First-principles data

Crystal & Space group & Case & Functional & κ$_{L}$ along c at 300 K (r2SCAN-BTE) [W m-1 K-1] & expt. \\
\hline
Al$_{4}$Ga$_{2}$O$_{9}$ & No. 12 & temperature: 300, grain: 1 & DFT-r2SCAN & 20.73 & - \\
ScAsS & Pnma & temperature: 300 & DFT-r2SCAN & 1.95 & - \\
Zn$_{2}$CdMgTe$_{4}$ & No. 82 & temperature: 300 & r²SCAN+rVV10 & 6.56 & - \\
BaSiP$_{2}$ & No. 122 & temperature: 300 & DFT-r2SCAN & 2.01 & - \\
chalcopyrite AgInSe2 & I-42d & temperature: 300 & DFT-r2SCAN & 0.84 & thermal conductivity 3 W/(m K) (298 K) \\
AgGaTeSe & Cc & temperature: 300 & DFT-r2SCAN & 1.00 & - \\
Sc$_{2}$O$_{2}$Se & No. 164 & temperature: 300 & DFT-r2SCAN & 10.93 & - \\
MoYN$_{2}$ & No. 2 & temperature: 300 & DFT-r2SCAN & 15.63 & - \\
In4Se3S & Cm & temperature: 300 & r²SCAN+rVV10 & 9.39 & - \\
Mg$_{2}$SbN$_{3}$ & No. 12 & temperature: 300 & DFT-r2SCAN & 13.23 & - \\
AlCdCuTe$_{3}$ & No. 20 & temperature: 300 & DFT-r2SCAN & 5.00 & - \\
ZnCd$_{2}$Hg$_{2}$Se$_{5}$ & No. 5 & temperature: 300 & r²SCAN+rVV10 & 0.61 & - \\